Computed values

PBEsol on HSE06 geometries predicts that substitutional Ca on the Ga site adjacent to substitutional P on the N site (Ca_Ga–P_N) in gallium nitride (GaN) (0 charge state, S = 1/2, near-C3v symmetry) has a total spin population on the Ca atoms of 0.07 electrons, a total spin population on the Ga atoms of 0.04 electrons, a total spin population on the N atoms of 0.39 electrons and a total spin population on the P atoms of 0.50 electrons.

DD-PBE0 on HSE06 geometries predicts that substitutional Ca on the Ga site adjacent to substitutional Fe on the Ga site (Ca_Ga–Fe_Ga) in β-Ga2O3 (q = +1, S = 3/2, 6-fold and 6-fold coordinated Ga sites with mean O–Ga distances of 2.00 and 2.00 Å, approximate C1 symmetry) (remark: the ground state is unsure) has a total spin population on the Ca atoms of 0.00 electrons, a total spin population on the Fe atoms of 2.84 electrons, a total spin population on the Ga atoms of 0.02 electrons and a total spin population on the O atoms of 0.14 electrons.